Compound	System	Method	Remark	Initial-state In 1s binding energy relative to the average for indium in the defect-free film [eV]	Initial-state In 1s core-level shift (CLS) from the same atom's binding energy in the pristine structure [eV]
InGaZnO4 (amorphous)	In atom (bonded to 5 O; 2.69 Å from the defect) at interstitial H (charge +1; as a hydroxyl; nearest metals Ga at 2.5 Å, In at 2.7 Å, In at 2.8 Å, Ga at 3.1 Å and In at 3.1 Å)	r2SCAN meta-GGA	not checked against measurements; a learned potential made the glass; without the cell's charged background, about 0.2 eV higher per unit of positive charge; with the core hole its sign may differ	0.07	0.31